Calculated properties

## Ca4RhAu3 (R-3m, rhombohedral)
r2SCAN results
density of states within about 0.2 eV of the Fermi level: 0.480 states/eV per atom

## Au2Ag12In5, thin film exposing the (100) face, thickness ≈ 13 Å, indices referred to the ordered cell, Sn substituted for the outermost In
vdW-DF2 results
density of states within about 0.2 eV of the Fermi level: 0.345 states/eV per atom

## Mg2Sc6O(111) slab (Fm-3m, cubic), film thickness 5.2 Å
r2SCAN results
density of states within about 0.2 eV of the Fermi level: 1.622 states/eV per atom

## Ag5Cu4 (P-3m1), (10-11) surface, 9.5 Å film
HSE06 results
density of states within about 0.2 eV of the Fermi level: 0.241 states/eV per atom

## Ca4PtAu(101) slab (P4/mmm, tetragonal), film thickness 12.1 Å
PBEsol results
density of states within about 0.2 eV of the Fermi level: 0.351 states/eV per atom

## TiV2WN2(100) slab (Imm2, orthorhombic), film thickness 5.9 Å
HSE06 results
density of states within about 0.2 eV of the Fermi level: 0.483 states/eV per atom

## Nb2B3 (Cmcm), (001) surface, 7.8 Å film
PBEsol results
density of states within about 0.2 eV of the Fermi level: 0.291 states/eV per atom

## Sr4Mg3Zn2(110) slab (C2/m, monoclinic), film thickness 12.8 Å
HSE06 results
density of states within about 0.2 eV of the Fermi level: 0.752 states/eV per atom

## Y2Zn2Al(100) slab (P4/mbm, tetragonal), film thickness 13.8 Å
rMS-RPBEl results
density of states within about 0.2 eV of the Fermi level: 0.901 states/eV per atom

## NiAlS2 (I-42d, tetragonal)
LDA results
density of states within about 0.2 eV of the Fermi level: 0.691 states/eV per atom
spin polarisation near the Fermi level: -39.56 %
largest spin moment on one atom: 0.688 μB

## Sc3Se, thin film exposing the (001) face, ~8 Å thick
HSE06 results
density of states within about 0.2 eV of the Fermi level: 0.737 states/eV per atom

## TiNbMo2N4 (P-6m2, hexagonal)
vdW-DF-cx results
density of states within about 0.2 eV of the Fermi level: 0.412 states/eV per atom